crystal & case & theory & remark & binding energy (positive if bound) relative to interstitial H 0.2 Å into the amorphous HfO2 (Fermi level at the CBM of monolayer MoS2) [eV] \\
\hline
Cl on S's site with added H near the interface of amorphous HfO2 on monolayer MoS2 & 1.3 Å into the monolayer MoS2 from interface 1 & HSE06+D3(BJ) & one site in one model; a lower electronic state wasn't relaxed; includes a wider rearrangement of the stack; its depth differs with its charge; not checked against measurements & -0.63 \\